Formula & Symmetry & Theory & Volume per atom [Å3/atom] \\
\hline
Fr2MgF4 & I4/mmm & hybrid DFT (HSE06) & 20 \\